Calculated properties

Q: What does HSE06 hybrid DFT give for SnPb5SeS5 (Pm, monoclinic)?
A: The average distance from S to its 6 nearest neighbors is 2.988 Å and the average distance from Se to its 6 nearest neighbors is 3.038 Å.

Task: estimate the DFT (PBEsol) result for Cd3Pb4S3Se4 (Cm, monoclinic).
Answer: average distance from S to its 6 nearest neighbors 2.889 Å